Computed values

formula, symmetry, case, theory, result
AlGaIn₂Te₄, I4̄2m, -, r2SCAN+SOC, atomic volume 31.2 Å³ per atom
CdGaInO₄, R3m, -, DD-RSH-CAM, calculated minimum direct band gap 3.048 eV
Al₄Nb₅TiW₂, I4mm, under +1.2% shear between [110] and [001], DFT-HSE06, calculated band gap 0.00 eV
F₆GaY, Fm3̄m, -, DFT-PBEsol, atomic volume 16.6 Å³ per atom
BrIOSr₂, Ima2, -1.5% biaxial strain parallel to (100), DFT-r2SCAN, lowest zone-centre optic mode frequency (negative when imaginary) 48.42 1/cm; average high-frequency dielectric constant 3.427; long-wavelength refractive index n∞ averaged over polarisation directions 1.851
half-Heusler GePtTi, -, -1.6% biaxial strain parallel to (001), DFT-PBEsol, lowest zone-centre optic mode frequency (negative when imaginary) 199.6 1/cm
Au2AgZn, P4/mmm, at 4 GPa, HISS, atomic volume 16.1 Å³ per atom
BeCuInSe₃, Cm, -, DFT-r2SCAN, B0 66 GPa
MoO₇SW₃, Pm, -, r2SCAN+D3(BJ), "ρ_calc 8.839 g cm⁻³; average nearest-neighbour interatomic distance 2.058 Å; unit cell dimension a 4.918 Å; cell length b 2.855 Å; unit cell dimension c 10.59 Å; ∠(a, c) of the conventional cell 90.25 deg"
SrLaPSe, R3m, "+1.6% biaxial strain in the (0001) plane, other dimensions held", DFT-PBEsol, energy relative to the unstrained structure 6.031 meV atom⁻¹; mean biaxial stress (tension positive) 2.060 GPa
Pb₇SSe₅Te, R3m, -, DFT-PBEsol, B0 53 GPa
CsKNaP, P-3m1, -, DFT-HSE06, calculated band gap 0.75 eV